Computed values

According to PBE+U, NiFeGaO4 [Imma, No. 74] has a formation energy of -1.78 eV atom⁻¹.
According to PET-OMat-S (machine-learned potential), PtCo2Si6 [P-3m1, No. 164] has a formation energy of -0.45 eV atom⁻¹.